WC predicts that rubidium hexafluoroiridate(V) (R-3m, #166) has a largest on-site spin moment of 1.243 μB.